* monoclinic K$_{3}$GaP$_{2}$ [C2/c]: HSE06 (remark: doubtful) hole conductivity effective mass (directional harmonic mean) 1.734 m_e
* Pd5PbAs [P4/mmm]: r2SCAN cell volume per atom 16.8 Å³ per atom
* monoclinic C$_{10}$H$_{10}$Br$_{2}$N$_{2}$Pd [C2/m]: r²SCAN+rVV10 ΔH$_{f}$ -0.14 eV per atom
* monoclinic ZrPtS$_{4}$ [C2/m]: MACE-MPA-0+D3(BJ) (machine-learned potential) max. Γ phonon freq. (computed cell) 318.5 cm^-1, relative energy E$_{rel}$ (reference: P2/m ordering) -20.83 meV per atom
* orthorhombic Y$_{2}$Ir$_{2}$Co [Immm]: PBEsol density of states N(E) averaged over approximately E$_{F}$ ± 0.2 eV 1.083 states/eV per atom, spin polarisation near the Fermi level -43.36 %, maximum spin magnetic moment on a single atom 1.132 Bohr magnetons, orbital magnetic moment of the most magnetic element 0.108 Bohr magnetons
* rhombohedral Sc$_{8}$Ge$_{4}$TeSe$_{3}$ [R-3m]: PET-OMat-S (machine-learned potential) bulk elastic modulus 69 GPa
* orthorhombic CrPt$_{2}$ [Cmcm]: vdW-DF-cx density of states N(E) averaged over approximately E$_{F}$ ± 0.2 eV 1.296 states/eV per atom, spin polarisation near the Fermi level 63.59 %, maximum spin magnetic moment on a single atom 2.647 Bohr magnetons
* Mg2GeO4 [I-42d], +3% biaxial strain in the (001) plane: PET-MAD-S 1.6 (machine-learned potential) energy relative to the unstrained structure 8.785 meV per atom, average of the two in-plane principal stresses (tension taken as positive) 3.860 GPa
* tetragonal Al$_{4}$W$_{5}$ [I4/mmm]: r2SCAN (remark: doubtful: the cell is unstable against strain in DFT) elastic stiffness coefficient c$_{11}$ 187.9 GPa, elastic stiffness coefficient c$_{12}$ 256.1 GPa, elastic stiffness coefficient c$_{13}$ 167.6 GPa, elastic stiffness coefficient c$_{33}$ 297.5 GPa, elastic stiffness coefficient c$_{44}$ 141.9 GPa
* tetragonal AgZnVO$_{4}$ [I-4]: HSE06 calculated smallest direct gap 4.048 eV
* monoclinic AlNbO4 [C2/m], +1.5% uniaxial strain along [010]: WC (remark: doubtful) hole conductivity effective mass (directional harmonic mean) 3.089 m_e
* LuSiO [R-3m], +3.38% shear strain between [11-20] and [1-100]: LAK hole conductivity effective mass (directional harmonic mean) 0.659 m_e, energy relative to the unstrained structure 4.211 meV per atom, shear stress component 2.447 GPa